DFT results

When the elementary step Ir(CH$_{2}$CHCH$_{2}$)$_{2}$* → Ir(CH$_{2}$CHCH$_{2}$)* + CH$_{2}$CHCH$_{2}$* on IrAl(110) with mixed Al/Ir termination is calculated with RPBE//rev-vdW-DF2 (remark: a bond is so stretched that an adsorbate may be little more than its pieces; no saddle, and the path may rise further), the energy of the proposed path's top above the adsorbed reactant is 0.38 eV.
We ran optB88-vdW//rev-vdW-DF2 on the reaction MoO2Cl2* → MoO2Cl* + Cl* on Mo(110) precovered with 10.7 O per nm² (1.12 nm² cell) (remark: the same calculation in rev-vdW-DF2 missed its lab check on clean surfaces' barriers; the layer rearranges into a higher form than its reference, and a lower one may exist; an adsorbed state may be short-lived; it may split as it lands; the layer has a lower arrangement that the search missed; the barrier may be far too high, as the path may not begin at the reactant's lowest pose; no saddle was found on the path) and found that its energy of the proposed path's top above the adsorbed reactant is 0.84 eV.
We ran rev-vdW-DF2 on O$_{3}$(ads) → O$_{2}$(ads) + O(ads) on the Ir(111) surface (remark: this method missed its lab check; it probably has a faster way to split; no saddle, as the path falls straight to the products; the top lies below the separated reactants or products) and found that its energy of the proposed path's top above the adsorbed reactant is -0.01 eV and its energy of the proposed path's top relative to the gas-phase reactant is -2.68 eV.
When *Al(C$_{2}$H$_{5}$)$_{2}$Cl → *Al(C$_{2}$H$_{5}$)$_{2}$ + *Cl on the Al/Sc-terminated Al$_{3}$Sc(111) facet is calculated with optB88-vdW//rev-vdW-DF2 (remark: the same calculation in rev-vdW-DF2 missed its lab check; no saddle was found on the path), the energy of the proposed path's top above the adsorbed reactant is 0.13 eV and the energy of the proposed path's top relative to the gas-phase reactant is -1.64 eV.
When the reaction Ru(acac)2(CO)* → Ru(acac)(CO)* + acac* on Ru(10-15) (acac: acetylacetonate) is calculated with rev-vdW-DF2 (remark: this method missed its lab check; the barrier may be far too high, as the path may not begin at the reactant's lowest pose; no saddle, and the path may rise further), the energy of the proposed path's top above the adsorbed reactant is 0.35 eV.
When the transfer of the cyclic ligand from Co(cyclo[CCHCHCHCH])* to the Si-terminated CoSi$_{2}$(111) surface, leaving a bare Co adatom is calculated with optB88-vdW//rev-vdW-DF2 (remark: the same calculation in rev-vdW-DF2 missed its lab check; no saddle was found on the path), the energy of the proposed path's top above the adsorbed reactant is 0.89 eV.
We ran optB88-vdW//rev-vdW-DF2 on the reaction Mo((CH3)3CN)2(CH3NCH2)(N(CH3)2)* → Mo((CH3)3CN)2(N(CH3)2)* + CH3NCH2* on Mo/N-terminated β-Mo2N(001) (remark: the same calculation in rev-vdW-DF2 missed its lab check; the program warned about an electronic state; no saddle, and the path may rise further) and found that its energy of the proposed path's top above the adsorbed reactant is 0.16 eV.
When SiH$_{2}$Cl$_{2}$* dissociation into SiHCl$_{2}$* and H* on the Si-terminated C49-TiSi$_{2}$(021) surface (a < c < b) is calculated with RPBE//rev-vdW-DF2 (remark: no saddle was found on the path; the reactant is unbound in this method, so this means little), the energy of the proposed path's top above the adsorbed reactant is 0.23 eV.
When the reaction SiClOC(CH3)(CHC(CH3)(O))* → acac* + SiCl* on Ru/Si-terminated CsCl-type RuSi(110) (acac: acetylacetonate) is calculated with RPBE//rev-vdW-DF2 (remark: no saddle was found on the path), the energy of the proposed path's top above the adsorbed reactant is 0.71 eV.
We ran r2SCAN+rVV10//rev-vdW-DF2 on the surface reaction cyclo[CH(SiI)CHCHCHCH](ads) → Cp(ads) + SiI(ads) on Si-terminated IrSi(011) in the b < a < c setting (remark: the same calculation in rev-vdW-DF2 missed its lab check; no saddle, as the path falls straight to the products; further bonds break past the saddle; the top lies below the separated reactants or products) and found that its energy of the proposed path's top above the adsorbed reactant is 0.53 eV.
When the formation of Al(CH$_{3}$)* and CH$_{3}$CH(CH$_{2}$)CH$_{3}$* from Al(CH$_{3}$CH(CH$_{2}$)CH$_{3}$)(CH$_{3}$)* on the Al$_{3}$Ta(110) surface terminated by aluminum is calculated with RPBE//rev-vdW-DF2 (remark: no saddle was found on the path), the energy of the proposed path's top above the adsorbed reactant is 0.08 eV.
We ran rev-vdW-DF2 on the reaction PO* → O* + P* on Ni/Si-terminated NiSi(111) (remark: this method missed its lab check; no saddle, as the path falls straight to the products) and found that its energy of the proposed path's top above the adsorbed reactant is 0.25 eV.
We ran RPBE//rev-vdW-DF2 on the reaction CF2O* → CFO* + F* on Rh(111) (remark: no saddle was found on the path; the reactant is unbound in this method, so this means little) and found that its energy of the proposed path's top above the adsorbed reactant is 0.07 eV.
When the reaction Co(CH3CH(CH2)NC(CH3)NCH(CH3)CH3)(iPr-amd)* → Co(iPr-amd)* + CH3CH(CH2)NC(CH3)NCH(CH3)CH3* on Co/Si-terminated CoSi(100) (iPr-amd: N,N'-diisopropylacetamidinate) is calculated with optB88-vdW//rev-vdW-DF2 (remark: the same calculation in rev-vdW-DF2 missed its lab check; the barrier may be far too high, as the path may not begin at the reactant's lowest pose; an earlier saddle may be higher; no saddle was found on the path), the energy of the proposed path's top above the adsorbed reactant is 0.76 eV.
When the reaction MoH2(cyclo[CCHCHCHCH])(Cp)* → MoH2(Cp)* + cyclo[CCHCHCHCH]* on Si-terminated tetragonal MoSi2(112) is calculated with optB88-vdW//rev-vdW-DF2 (remark: the same calculation in rev-vdW-DF2 missed its lab check; the barrier may be far too high, as the path may not begin at the reactant's lowest pose; an earlier saddle may be higher; no saddle, and the path may rise further), the energy of the proposed path's top above the adsorbed reactant is 1.11 eV.
We ran r2SCAN+rVV10//rev-vdW-DF2 on the reaction AlCpI2* → AlCpI* + I* on Al/Co-terminated CoAl(110) (remark: the same calculation in rev-vdW-DF2 missed its lab check; a bond is so stretched that an adsorbate may be little more than its pieces; close to its periodic image, so may depend on the cell's size; the barrier may be far too high, as the path may not begin at the reactant's lowest pose; no saddle was found on the path; the slab's lower magnetic state isn't used) and found that its energy of the proposed path's top above the adsorbed reactant is 0.58 eV.
When the reaction Ti(NH2)CpCl2* → Ti(HCl)Cp(NH)Cl* on N/Ti-terminated TiN(100) is calculated with rev-vdW-DF2 (remark: this method missed its lab check; no saddle, and the path may rise further; the top lies below the separated reactants or products), the energy of the proposed path's top above the adsorbed reactant is 2.38 eV.
When the surface reaction Al(C$_{2}$H$_{5}$)F$_{2}$(a) → AlF$_{2}$(a) + C$_{2}$H$_{5}$(a) over Al-terminated TiAl(110) (γ phase) is calculated with RPBE//rev-vdW-DF2 (remark: no saddle was found on the path), the energy of the proposed path's top above the adsorbed reactant is 0.58 eV and the energy of the proposed path's top relative to the gas-phase reactant is -0.67 eV.
We ran RPBE//rev-vdW-DF2 on the reaction Ni(CH3C(O)CC(CH3)O)(acac)* → Ni(acac)* + CH3C(O)CC(CH3)O* on Al/Ni-terminated NiAl(110) (acac: acetylacetonate) (remark: no saddle was found on the path) and found that its energy of the proposed path's top above the adsorbed reactant is 0.12 eV.
We ran r2SCAN+rVV10//rev-vdW-DF2 on the reaction SiBr2N(CH3)2* → SiBrN(CH3)2* + Br* on Si-terminated ZrSi2(021) (axes c < a < b) (remark: the same calculation in rev-vdW-DF2 missed its lab check; no saddle, as the path falls straight to the products) and found that its energy of the proposed path's top above the adsorbed reactant is 0.19 eV.